Crystal & System & Method & Remark & Result \\
\hline
an Al vacancy near the interface of pseudomorphic Al0.25Ga0.75N on GaN(0001) & 6.1 Å into the Al0.25Ga0.75N from interface 2, the N face, (000-1), of GaN against Al0.25Ga0.75N, at a site bonded to 4 N & TASK & one site in one model; a broken-symmetry spin state; the same calculation in HSE06 missed its lab check & disproportionation energy U_eff for 2 D^q → D^(q+1) + D^(q−1), q = 0 0.88 eV \\
bimolecular gas-phase abstraction step CF$_3$ + SiH$_2$I$_2$ → CHF$_3$ + SiHI$_2$ & - & ωB97X-D3(BJ) & - & ΔS of reaction at 1 bar and 298 K 4.3 J/(mol K); ZPE correction to ΔH$_{rxn}$ 10.5 kJ/mol \\